Simulation summary

When the gas-phase reaction cyclo[C(CH2CH3)(SiH3)CHCHCHCH] → cyclo[C(CHCH3)CHCHCHCH] + SiH4 is calculated with ωB97M(2)//PBE0-D3(BJ) (remark: the same calculation in ωB97M-V missed its lab check on main-group barriers), the ΔH‡_298 (single step) is 286.6 kJ mol⁻¹.